DFT results

r2SCAN+rVV10 run on ZrNbCAs [P-3m1], P-3m1 order with 10% unlike pairs finished: calculated E_g = 0.0 eV